Calculated properties

Crystal	System	Functional	Principal ¹³C hyperfine value (smallest in size) [MHz]	Principal ¹³C hyperfine value (middle in size) [MHz]	Principal ¹³C hyperfine value (largest in size) [MHz]	Core-polarization part of the isotropic ¹³C hyperfine coupling [MHz]
beta-silicon carbide	C(Si)-O(C) associate, 3C polytype, charge +1, spin 1/2, about C3v symmetry, nucleus: C with 1 C at 1.56 Å and 3 Si at 1.92 to 1.94 Å, 1.56 Å from the atom with the most spin, mean of 3 alike	HSE06	-13.9	-17.0	-18.6	1.08